## Mg2CdZnTe4 [R3m, rhombohedral]
PBE results
ΔE_f: -0.7 eV per atom

## HfZr2NbO8 [Pmm2, orthorhombic]
PBE results
remark: doubtful: it includes the strain energy of another functional's geometry
ΔE_f: -3.2 eV per atom

## GeNbO4 [R-3m, rhombohedral]
PBE results
ΔE_f: -1.8 eV per atom

## ScInN2 [Pmm2, orthorhombic]
SCAN results
remark: doubtful: it includes the strain energy of another functional's geometry
ΔE_f: -1.0 eV per atom